DFT (r2SCAN) predicts that the point defect Si_Sc (next to 1 Sb, 1 Sc and 7 Te) in Sc₂Sb₂SeTe₅ [Cm, No. 8] (1 in 6) has a calculated energy gap between occupied and unoccupied states of 0.000 eV. DFT-PBE gives the point defect C_N (next to 3 Sc and 3 Y) in YScN₂ [C2/m, No. 12] (16.7% C) a calculated energy gap between occupied and unoccupied states of 0.000 eV. revPBE gives BaPbO₃ [Imma, No. 74] a calculated energy gap between occupied and unoccupied states of 0.191 eV. DFT (LDA) predicts that As substituting for Ge (site 2 of 3) in SiGe [P-3m1] (1 in 24) (remark: doubtful: the moment doesn't fit the electron count, so bands are partly filled on this k-mesh) has a calculated energy gap between occupied and unoccupied states of 0.000 eV. hybrid DFT (HSE06) predicts that the neutral point defect Al_Sb (site 2 of 2) in Al₅P₃Sb₂ [R3m, No. 160] (40-atom cell) (remark: doubtful: the moment doesn't fit the electron count, so bands are partly filled on this k-mesh) has a calculated energy gap between occupied and unoccupied states of 0.000 eV, a net spin magnetic moment per cell of 0.503 μ_B and a highest spin magnetic moment among all atomic sites of 0.049 μ_B. HSE06@PBE predicts that F substituting for O in RbAuO [I4/mmm] (25% F) has a calculated energy gap between occupied and unoccupied states of 1.079 eV, a net spin magnetic moment per cell of 1 μ_B and a highest spin magnetic moment among all atomic sites of 0.169 μ_B. PBE+D3(BJ) gives the point defect Bi_S (site 1 of 3) in Sn₄S₃Se₅ [Pm, No. 6] (1 in 6) a calculated energy gap between occupied and unoccupied states of 0.000 eV. DFT-PBE gives In₅P₂As₂Sb [Cm, No. 8] a calculated energy gap between occupied and unoccupied states of 0.000 eV. B3LYP predicts that Zn substituting for Li in Li2Se [Immm] (under +0.5% of biaxial strain in the (110) plane, 12.5% Zn) has a calculated energy gap between occupied and unoccupied states of 0.000 eV. DFT-PBE predicts that Mn substituting for Ge (site 4 of 4) in SiGe7 [Cmm2] (under -1% of biaxial strain in the (110) plane, 1 in 28) has a calculated energy gap between occupied and unoccupied states of 0.000 eV. DFT-PBEsol gives a neutral F interstitial in CuAu-ordered InGaSb2 [P-4m2] (32-atom cell) a calculated energy gap between occupied and unoccupied states of 0.000 eV. hybrid DFT (HSE06) predicts that a neutral As-on-Sb antisite (site 2 of 3) in In2Ga4Sb3As3 [P3m1] (36-atom cell) has a calculated energy gap between occupied and unoccupied states of 0.000 eV.